DFT results

RPBE//rev-vdW-DF2 run on Co(CH₂CHCH₂)(CO)₃(g) + 3 H₂O₂(g) → Co(s) + 3 CO₂(g) + 3 CO(g) + 11/2 H₂(g) (remark: this method missed its lab check, putting depositions too far uphill) finished: reaction energy from total electronic energies = -5.88 eV, reaction Gibbs energy at 200 °C with all gaseous species at partial pressures of 1 bar = -11.47 eV, reaction Gibbs energy at 300 °C with all gaseous species at partial pressures of 1 bar = -12.38 eV, reaction Gibbs energy at 400 °C with all gaseous species at partial pressures of 1 bar = -13.30 eV
optB88-vdW//rev-vdW-DF2 run on reaction MoO2Cl2(g) + 4 NH3(g) → MoN(s) + 3 H2(g) + 3/2 N2(g) + 2 HCl(g) + 2 H2O(g) (remark: this method missed its lab check, putting depositions too far uphill) finished: reaction energy from total electronic energies = 2.79 eV, reaction Gibbs energy at 200 °C with all gaseous species at partial pressures of 1 bar = 0.03 eV, reaction Gibbs energy at 300 °C with all gaseous species at partial pressures of 1 bar = -0.37 eV, reaction Gibbs energy at 400 °C with all gaseous species at partial pressures of 1 bar = -0.78 eV
RPBE//rev-vdW-DF2 run on reaction MoCp2Cl2(g) + 2 chd(g) → Mo(s) + 2 C6H6(g) + 2 CpH(g) + 2 HCl(g), chd: 1,3-cyclohexadiene (remark: this method missed its lab check, putting depositions too far uphill) finished: reaction energy from total electronic energies = -0.08 eV, reaction Gibbs energy at 200 °C with all gaseous species at partial pressures of 1 bar = -2.53 eV, reaction Gibbs energy at 300 °C with all gaseous species at partial pressures of 1 bar = -2.97 eV, reaction Gibbs energy at 400 °C with all gaseous species at partial pressures of 1 bar = -3.41 eV
r²SCAN+rVV10//rev-vdW-DF2 run on reaction 3 WOF4(g) + 3/2 (CH3)2NNH2(g) → W(s) + 2 WF6(g) + 3 CO(g) + 6 H2(g) + 3/2 N2(g) (remark: this method missed its lab check, putting depositions too far uphill) finished: reaction energy from total electronic energies = 6.96 eV, reaction Gibbs energy at 200 °C with all gaseous species at partial pressures of 1 bar = 0.62 eV, reaction Gibbs energy at 300 °C with all gaseous species at partial pressures of 1 bar = -0.41 eV, reaction Gibbs energy at 400 °C with all gaseous species at partial pressures of 1 bar = -1.45 eV